According to DFT-LDA, CeNi (space group Pm-3m) has an E_f of -0.14 eV per atom. Experimentally, CeNi (Cmcm) has a formation enthalpy of -60.6 kJ/mol (298 K, high temperature calorimetry).
According to HSE06 hybrid DFT, Gd2AgPtAl8Ge4 (space group C2/m) has an E_f of -0.53 eV per atom.
At the r2SCAN meta-GGA level, Cr6CoRh (space group P-4m2) (remark: doubtful: it includes the strain energy of another functional's geometry) shows an E_f of 0.27 eV per atom.
At the DFT (PBEsol) level, Ni9AuSn2 (space group P4/mmm) shows an E_f of -0.10 eV per atom.
According to RPA@r2SCAN, B20 CrSi has an E_f of -0.24 eV per atom. Measurements on it find a formation enthalpy of -15 kcal/mol (298 K).
At the r2SCAN meta-GGA level, In4AlP4Sb (space group R3m) shows an E_f of -0.35 eV per atom.
At the MACE-MPA-0 (machine-learned potential) level, Mg2AlSi2 (space group Immm) shows an E_f of 0.03 eV per atom.
At the DFT-LDA level, Ni8PdAu3 (space group P-6m2) (remark: doubtful: it includes the strain energy of another functional's geometry) shows an E_f of 0.27 eV per atom.
According to HSE06 hybrid DFT, Cu2GeS3 (space group Cm) (ordered variant in Cm) (remark: doubtful: it includes the strain energy of another functional's geometry) has an E_f of -0.31 eV per atom. Measurements on Cu2GeS3 (Cc) find a formation enthalpy of -226 kJ/mol (298 K, EMF).
At the DFT (PBEsol) level, Ca3CuN2O (space group P4/mmm) shows an E_f of -1.33 eV per atom.
At the r2SCAN meta-GGA level, SnP2 (space group Pa-3) shows an E_f of -0.04 eV per atom.
At the r2SCAN+D3(BJ) level, Sn3S2Te4 (space group P3m1) shows an E_f of -0.21 eV per atom.
According to DFT (PBEsol), Sc3AlO (space group Pm-3m) has an E_f of -1.55 eV per atom.
At the DFT (PBEsol) level, MnPt3Ni4 (space group P4/mmm) (remark: not the ground state) shows an E_f of -0.05 eV per atom.
At the DFT-LDA level, LaAlC (space group Cmcm) (remark: doubtful: it includes the strain energy of another functional's geometry) shows an E_f of -0.23 eV per atom.
At the DFT-LDA level, Li2Ni3As (space group R-3m) (remark: doubtful: it includes the strain energy of another functional's geometry) shows an E_f of -0.32 eV per atom.
According to r2SCAN meta-GGA, Mg2CuAu3Zn10 (space group Cm) has an E_f of -0.17 eV per atom.
According to MS1, Ti4AuAsP2 (space group P-6m2) has an E_f of -0.92 eV per atom.
According to r2SCAN+D3(BJ), AuScO2 (space group R-3m) has an E_f of -2.45 eV per atom.
According to RPA@PBEsol, Cr2CdC (space group R3m) (remark: doubtful: it includes the strain energy of another functional's geometry) has an E_f of 0.02 eV per atom.
At the HSE06 hybrid DFT level, Sn3Sb2Se6 (space group P-31m) (remark: doubtful: it includes the strain energy of another functional's geometry) shows an E_f of -0.26 eV per atom.
At the N12 level, Pt4GeS4Se (space group R3m) shows an E_f of 0.09 eV per atom.
According to DFT-LDA, Ti2Br5I (space group Amm2) (remark: doubtful: it includes the strain energy of another functional's geometry) has an E_f of -1.50 eV per atom.
According to HSE06+D3(BJ), VSn3SSe7 (space group P3m1) has an E_f of -0.52 eV per atom.